Calculated properties

| Formula | Symmetry | Method | Average distance d_avg from K to the 15 nearest atoms [Å] |
|---|---|---|---|
| K3RbAg2Bi2 | Pm | r2SCAN | 4.000 |